Formula  System  Functional  Cleavage energy [meV/Å²]  Tensile surface stress averaged over directions [N/m]
CdI2-type Br₂Co(0001) surface  Br-terminated, with Co beneath  r²SCAN+U+rVV10  15.0  0.0